a-InGaZnO₄ obtained at a quenching rate of 3 K ps⁻¹, H atom (neighbours Ga at 1.61 Å (which has 4 O), In at 2.03 Å (5 O); nearest O at 2.48 and 2.65 Å) at an O vacancy holding one H (charge +1; as H on metal; the missing O was bonded to 1 In and 2 Ga; nearest metals Ga at 1.5 Å, Ga at 2.0 Å, In at 2.5 Å, In at 3.2 Å and Ga at 3.6 Å) / HSE06 on r²SCAN geometries (remark: such values missed their lab check, which had only other elements; a learned potential made the glass; includes a lasting rearrangement of the glass) / ²H QCC (C_Q): 0.094 MHz / electric field gradient asymmetry parameter: 0.08
bare α-Al₂O₃(0001) slab, ordered monolayer of the phosphonic acid C2H7O3P (R-PO(OH)2 → RPO3H* + H*, R = ethyl, H* on a surface anion) / optB88-vdW on rev-vdW-DF2 geometries (remark: not checked against measurements; a small difference, which magnifies errors; at one density or more, protons moved, so the layer isn't quite the equation's product; at one density or more, includes a rearrangement of the surface) / differential reaction energy per molecule from 2.56 to 3.41 molecules/nm² (negative = favorable): -1.7 eV / differential reaction energy per molecule from 3.41 to 5.11 molecules/nm² (negative = favorable): -3.3 eV
NH₄⁺-assisted Si–O cleavage by aqueous HF₂⁻ in the Si(OH)F₂-OSi(OH)₃ model of SiO₂, 3 additional explicit water molecules, 1 M preassociated etchant, associative pathway / PBE0-D3(BJ)/SMD//B3LYP-D4 (remark: this method missed its lab check) / overall free-energy barrier ΔG‡ (25 °C, largest climb from the reactants or any earlier minimum): 40.6 kJ/mol / log10 of the per-bond transition state theory rate in s⁻¹ at 25 °C with 1 M preformed etchant complex: 5.7
gaseous Hf(OMe)2, name: dimethoxohafnium / CCSD(T)//ωB97X-D3(BJ) (remark: not checked against measurements) / vertical ionization energy: 6.77 eV / ionization energy (adiabatic): 6.35 eV / electron affinity (adiabatic): 0.12 eV / first VDE of the corresponding monoanion: 0.30 eV
Li adatom on L12 Al₃Li(111) (Al/Li-terminated), surface atoms displaced to the lowest-energy structure found in the as-cut cell / RPBE (remark: not checked against measurements; this form of the face wouldn't be stable in equilibrium) / effective formation energy, measured from the perfectly stoichiometric bulk crystal at 300 °C: 0.19 eV
amorphous indium-gallium oxide (3:1 In:Ga), O atom (bonded to 3 In; 3.00 Å from the defect) at an O vacancy holding one H (charge -1; as H on metal; the missing O was bonded to 2 In and 1 Ga; nearest metals In at 2.0 Å, In at 2.0 Å, In at 3.4 Å, In at 3.4 Å and In at 3.5 Å) / r2SCAN (remark: not checked against measurements; a learned potential made the glass; metals trap two of the electrons, and in HSE06 such forms are almost never as stable as charge +1; without the cell's charged background, about 0.2 eV higher per unit of positive charge; with the core hole its sign may differ) / O 1s binding energy shift in the initial-state approximation, relative to the O mean in the pristine film: -0.12 eV / initial-state chemical shift of the O 1s XPS binding energy from the same atom's defect-free value: -0.02 eV
Zn(hfac) adsorbed on Ir(111), hfac: hexafluoroacetylacetonate / rev-vdW-DF2 / q_Bader(ads): -0.22 e / ΔΦ (after minus before adsorption) at one adsorbate per 1.61 nm²: 0.00 eV / highest-frequency harmonic mode of the adsorbate: 3018 cm-1
S-doped InGaZnO₄ (R3m, 6.25% of O sites substituted, 3.1×10²¹ cm⁻³), crystal with Ga and Zn in separate layers, periodic array of neutral dopants, site beside 1 Ga and 3 Zn, at the undoped r2SCAN lattice, site symmetry 3m, no spin-orbit coupling / LAK on r²SCAN geometries (remark: not checked against measurements; another form is close in energy, and other methods may prefer it) / root-mean-square matrix element for electron scattering by dopants, multiplied by the cell volume, at wavevector transfer 1.12 Å⁻¹ and 2.69 eV from the band edge: 34 eV Å³
the reaction HfHN* → HfN* + H* on Hf/N-terminated HfN(100) / harmonic transition-state theory on optB88-vdW//rev-vdW-DF2 (remark: the same calculation in rev-vdW-DF2 missed its lab check on barriers; the program warned about an electronic state) / log10 of the forward rate constant in s⁻¹ at 200 °C: 5.0 / log10 of the forward rate constant in s⁻¹ at 300 °C: 6.4 / log10 of the forward rate constant in s⁻¹ at 400 °C: 7.4 / log10 of the backward rate constant in site⁻¹ s⁻¹ at 300 °C and unit coverages: 10.0
In-substituted wurtzite GaN (16.7% cation-site substitution), (0001) film, equibiaxial strain -2%, one SQS realization, cell contents Ga₄₀In₈N₄₈ / r²SCAN+rVV10 / effective coordination of Ga atoms: 4.0 / average bond length lav of Ga: 1.934 angstrom / effective coordination of In atoms: 4.0 / average bond length lav of In: 2.101 angstrom / effective coordination of N atoms: 3.9 / average bond length lav of N: 1.951 angstrom
Si(100)-(2×1) passivated with one F per dimer atom (two per dimer), etch step (*Si)2(*SiF)SiF + F2(g) → (*Si)2SiF2 + *SiF2 (F2 breaking the Si-Si dimer bond), cell area 1.18 nm² / ωB97M-V//r²SCAN+rVV10 (remark: not checked against measurements) / reaction energy with the separated reactants as the zero of energy: -8.64 eV
wurtzite-type AlN with zinc substituted on 8.33% and zirconium on 8.33% of the cation sites, (0001) film, equibiaxial strain -3%, one SQS realization, cell contents Al₄₀Zn₄Zr₄N₄₈ / PBEsol (remark: not checked against measurements) / ε11^S (static, ⊥ c): 9.12 / static dielectric constant along c at fixed strain: 11.62
Rh₇Mg₄P₆ (No. 229), after r2SCAN structural relaxation / r²SCAN + Boltzmann transport with a constant mean free path (remark: this method missed its lab check) / Hall carrier density at 295 K from the absolute value of the average Hall coefficient: 0.673 ×10²² cm⁻³ / carrier Hall mobility normalised to a mean free path of 1 nm at 295 K: 3.06 cm²/Vs
amorphous InGaZnO_x (In/Ga/Zn molar ratio 2/1/1), O atom (bonded to 3 In and 1 Ga; 2.87 Å from the defect) at an O vacancy holding two H (charge 0; as two H on metals; the missing O was bonded to 4 In; nearest metals In at 1.9 Å, In at 2.4 Å, In at 2.6 Å, In at 3.5 Å and In at 3.6 Å) / LAK on r²SCAN geometries (remark: such values missed their lab check; a learned potential made the glass; includes a lasting rearrangement of the glass) / NQCC C_Q for ¹⁷O: 3.63 MHz
bare C54-phase TiSi₂(001), reaction butanal → C4H7O* + H* (by C-H scission), 1.57 nm² periodic slab, gas held at 10 Pa / transition-state theory on r²SCAN+rVV10 (remark: this method missed its lab check on sticking probabilities; other bonds change too; the adsorbed molecule has a nearly broken bond; the slab has a lower form) / activation energy for reaction out of the adsorbed state from the Arrhenius equation at 250 °C: 0.67 eV / log10 of the forward prefactor in s⁻¹ at 250 °C, with the adsorbed state as the initial state: 12.4 / decadic logarithm of the rate coefficient in s⁻¹ for reaction out of the adsorbed state at 250 °C: 5.9
bare W(110), reaction [C4H3N]H* + HfCp(NMe2)3 → [C4H3N]Hf(C5H5)(NMe2)2* + HNMe2 (HfCp(NMe2)3 = (cyclopentadienyl)tris(dimethylamido)hafnium) at a full inhibitor layer of pyrrole (bound by pyrrole → C4H4N* + ½ H2; 4.7 per nm²), 1.48 nm² cell / r²SCAN+rVV10 (remark: an unconfirmed saddle) / transition-state H-N distance of the reacting pairs, shorter of the two: 1.05 angstrom / longer of the two H-N distances involved in the reaction at the transition state: 1.74 angstrom / transition-state Hf-N distance of the reacting pairs, shorter of the two: 2.34 angstrom / longer of the two Hf-N distances involved in the reaction at the transition state: 3.25 angstrom
SiH3(NEt2) adsorbed on bare Ge(100), with buckled dimers (p(2×2)), intact molecule, surface coverage 0.78 nm^-2 / HSE06-D3//r²SCAN+rVV10 (remark: the same calculation in r2SCAN+rVV10 missed its lab check) / adsorption energy (negative if bound): -1.54 eV
Zn in place of one Al atom 5.8 Å below the Al-terminated RuAl(100) surface / rev-vdW-DF2 (remark: this method missed its lab check on pure metals) / substitutional energy of Zn at the Al site (μ_Zn and μ_Al from the pure solids): 1.70 eV
substrate-free HfO₂ film 8 cation layers thick, cut parallel to the (112) plane of the tetragonal P42/nmc crystal, indices in the a, b, c = 3.6, 3.6, 5.2 Å setting, adsorbate-free / one-shot HSE06 on r²SCAN+rVV10 orbitals and geometries (remark: not checked against measurements; it may have no barrier to the lower form; only metastable; the k-mesh can miss a band edge) / EA (bulk band edge, higher-vacuum-level surface): 0.64 eV / electron affinity from the bulk CBM at the surface with the lower vacuum level: 0.61 eV
rutile TiO2 with 1 Ca for Ti and 2 interstitial H in 8 formula units, lowest arrangement found, stress-free, space group Cm, the ideal rutile cell's axes a ≤ b / r²SCAN+rVV10 (remark: not checked against measurements; undoped rutile TiO2 comes out much too soft; includes local shifts around the defects) / average a-axis polar displacement of titanium atoms: 0.042 angstrom / average Ti polar off-centering along b: 0.015 angstrom / average polar displacement of Ti along c: 0.000 angstrom / ionic polarization P_ion (nominal charges): 7.9 μC cm⁻²
the reaction TaHCp2* → TaH(Cp)* + (Cp)* on Si-terminated TaSi2(10-12) / rev-vdW-DF2 (remark: this method puts whole depositions too far uphill) / ΔrE for separately adsorbed species: -1.00 eV
the fcc Rh(111) / 7.1 O atoms per nm² / fcc Rh(111) junction, listed from the bottom up, close-packed rows parallel, the two leads aligned / r²SCAN + Landauer transport (remark: this method missed its lab check on sharp joins of pure metals; an idealized interface; it has moments that may be an artifact; a lower structure may exist) / RA product: 0.325 fΩ m² / mean reflection coefficient for electrons: 41.4 % / area-normalised Landauer conductance, G/A: 1.273 ×10¹⁵ S/m²
Ti-doped rocksalt Al₀.₇₅Sc₀.₂₅N with Ti on 12.5% of cation sites and charge-compensating cation vacancies on 4.17%, zero stress, one Al₂₈Sc₁₂Ti₆N₄₈ special quasirandom structure (SQS) / r²SCAN+rVV10 / effective coordination of Al atoms: 5.8 / average bond length lav of Al: 2.053 angstrom / effective coordination of Sc atoms: 5.9 / average bond length lav of Sc: 2.162 angstrom / effective coordination of Ti atoms: 5.6 / average bond length lav of Ti: 2.059 angstrom
gas-phase dissociative ionization e⁻ + PGMEA → CH3OCH2CH(CH3)OCO⁺ (as loosely held pieces) + CH3 + 2 e⁻, parent molecule: 1-methoxy-2-propyl acetate / ωB97M-V//ωB97X-D3(BJ) / minimum energy thermochemically required for the reaction at 0 K: 9.90 eV